At the PBEsol on r²SCAN geometries level, vacancy-assisted Ti migration in Ni2Al3 [P-3m1, No. 164] (substitutional on the Ni site, paired with V_Ni) (remark: not checked against measurements) shows a solute-vacancy binding energy (positive if they attract) of 1.34 eV. According to DFT-r2SCAN, Fe migration by the vacancy mechanism in RuSi [Pm-3m] (on Si's site, paired with a vacancy of Si) (remark: not checked against measurements) has a solute-vacancy binding energy (positive if they attract) of -0.12 eV. At the RPBE on r²SCAN geometries level, Fe migration by the vacancy mechanism in HfC [Fm-3m] (on Hf's site, paired with a vacancy of Hf) (remark: not checked against measurements) shows a solute-vacancy binding energy (positive if they attract) of 1.26 eV. According to optB86b-vdW on r²SCAN geometries, vacancy-assisted Rh migration in TiC [Fm-3m, No. 225] (substitutional on the Ti site, paired with V_Ti) (remark: not checked against measurements) has a solute-vacancy binding energy (positive if they attract) of 0.90 eV. At the PBEsol on r²SCAN geometries level, vacancy-assisted Hf migration in ZrSi2 [Cmcm, No. 63] (replacing Zr, paired with a vacancy on the Zr sublattice, axis lengths c < a < b) (remark: not checked against measurements) shows a solute-vacancy binding energy (positive if they attract) of 0.04 eV. At the PBEsol on r²SCAN geometries level, vacancy-assisted Os migration in IrAl [Pm-3m, No. 221] (substitutional on the Ir site, paired with V_Ir) (remark: not checked against measurements) shows a solute-vacancy binding energy (positive if they attract) of -0.07 eV. At the PBEsol on r²SCAN geometries level, vacancy-assisted Ta migration in NbB2 [P6/mmm, No. 191] (substitutional on the Nb site, paired with V_Nb) (remark: not checked against measurements) shows a solute-vacancy binding energy (positive if they attract) of 0.06 eV. At the optB86b-vdW on r²SCAN geometries level, vacancy-assisted Sc migration in RhSi [Pnma, No. 62] (substitutional on the Rh site, paired with a Rh vacancy, b < a < c setting) (remark: not checked against measurements) shows a solute-vacancy binding energy (positive if they attract) of 0.44 eV. At the optB86b-vdW on r²SCAN geometries level, vacancy-assisted Co migration in TiSi [Pnma, No. 62] (substituting for Si, with an Si vacancy partner, cell setting b < c < a) (remark: not checked against measurements) shows a solute-vacancy binding energy (positive if they attract) of 0.30 eV.